## In5Ag4Sr2 [No. 69]
r2SCAN results
4d-projected local density of states at the Fermi level per eV per strontium atom: 0.37
4d-projected local density of states at the Fermi level per eV per silver atom: 0.051
5s-projected local density of states at the Fermi level per eV per indium atom: 0.075
5p-projected local density of states at the Fermi level per eV per indium atom: 0.44

## Rh2NiSe4 [No. 12]
r2SCAN results
3d-projected local density of states at the Fermi level per eV per nickel atom: 0.47
4d-projected local density of states at the Fermi level per eV per rhodium atom: 0.29
4p-projected local density of states at the Fermi level per eV per selenium atom: 0.26

## OsAc3Li2O9 [No. 164]
r2SCAN results
6d-projected local density of states at the Fermi level per eV per actinium atom: 0.060
5f-projected local density of states at the Fermi level per eV per actinium atom: 0.019
5d-projected local density of states at the Fermi level per eV per osmium atom: 1.75
2p-projected local density of states at the Fermi level per eV per oxygen atom: 0.24

## Ca2La2RhPt2 [C2/m]
r2SCAN results
3d-projected local density of states at the Fermi level per eV per calcium atom: 0.32
5d-projected local density of states at the Fermi level per eV per lanthanum atom: 0.88
4f-projected local density of states at the Fermi level per eV per lanthanum atom: 0.066
4d-projected local density of states at the Fermi level per eV per rhodium atom: 0.19
5d-projected local density of states at the Fermi level per eV per platinum atom: 0.12

## CoNiSb2S2 [No. 4]
r2SCAN results
3d-projected local density of states at the Fermi level per eV per nickel atom: 0.20
3d-projected local density of states at the Fermi level per eV per cobalt atom: 0.29
5s-projected local density of states at the Fermi level per eV per antimony atom: 0.038
5p-projected local density of states at the Fermi level per eV per antimony atom: 0.092
3p-projected local density of states at the Fermi level per eV per sulfur atom: 0.12

## Nb2Ru3Zn [Cmmm]
r2SCAN results
4d-projected local density of states at the Fermi level per eV per niobium atom: 0.28
4d-projected local density of states at the Fermi level per eV per ruthenium atom: 0.18
3d-projected local density of states at the Fermi level per eV per zinc atom: 0.010

## Ir2FeW [No. 47]
r2SCAN results
5d-projected local density of states at the Fermi level per eV per tungsten atom: 0.50
3d-projected local density of states at the Fermi level per eV per iron atom: 0.72
5d-projected local density of states at the Fermi level per eV per iridium atom: 0.43

## Ir4CoLa2P3 [No. 115]
r2SCAN results
5d-projected local density of states at the Fermi level per eV per lanthanum atom: 0.43
4f-projected local density of states at the Fermi level per eV per lanthanum atom: 0.094
3d-projected local density of states at the Fermi level per eV per cobalt atom: 0.87
5d-projected local density of states at the Fermi level per eV per iridium atom: 0.37
3p-projected local density of states at the Fermi level per eV per phosphorus atom: 0.17

## AgCu3Sr4 [No. 25]
r2SCAN results
4d-projected local density of states at the Fermi level per eV per strontium atom: 0.68
3d-projected local density of states at the Fermi level per eV per copper atom: 0.058
4d-projected local density of states at the Fermi level per eV per silver atom: 0.034

## AuNi2Te3 [No. 164]
r2SCAN results
3d-projected local density of states at the Fermi level per eV per nickel atom: 0.31
5d-projected local density of states at the Fermi level per eV per gold atom: 0.13
5s-projected local density of states at the Fermi level per eV per tellurium atom: 0.015
5p-projected local density of states at the Fermi level per eV per tellurium atom: 0.32

## PtCo4 [No. 74]
r2SCAN results
3d-projected local density of states at the Fermi level per eV per cobalt atom: 0.63
5d-projected local density of states at the Fermi level per eV per platinum atom: 0.20

## Al2InAg6 [No. 15]
r2SCAN results
4d-projected local density of states at the Fermi level per eV per silver atom: 0.048
5s-projected local density of states at the Fermi level per eV per indium atom: 0.14
5p-projected local density of states at the Fermi level per eV per indium atom: 0.37
3p-projected local density of states at the Fermi level per eV per aluminum atom: 0.38

## GaInScY [No. 216]
r2SCAN results
4d-projected local density of states at the Fermi level per eV per yttrium atom: 0.56
3d-projected local density of states at the Fermi level per eV per scandium atom: 0.78
5s-projected local density of states at the Fermi level per eV per indium atom: 0.040
5p-projected local density of states at the Fermi level per eV per indium atom: 0.19
4s-projected local density of states at the Fermi level per eV per gallium atom: 0.071
4p-projected local density of states at the Fermi level per eV per gallium atom: 0.16

## Ag5Ca2 [No. 72]
r2SCAN results
3d-projected local density of states at the Fermi level per eV per calcium atom: 0.46
4d-projected local density of states at the Fermi level per eV per silver atom: 0.032

## In3IrMg2 [No. 194]
r2SCAN results
5d-projected local density of states at the Fermi level per eV per iridium atom: 0.57
5s-projected local density of states at the Fermi level per eV per indium atom: 0.066
5p-projected local density of states at the Fermi level per eV per indium atom: 0.42

## AlAu4Ag2Ca [No. 166]
r2SCAN results
3d-projected local density of states at the Fermi level per eV per calcium atom: 0.26
4d-projected local density of states at the Fermi level per eV per silver atom: 0.037
5d-projected local density of states at the Fermi level per eV per gold atom: 0.050
3p-projected local density of states at the Fermi level per eV per aluminum atom: 0.28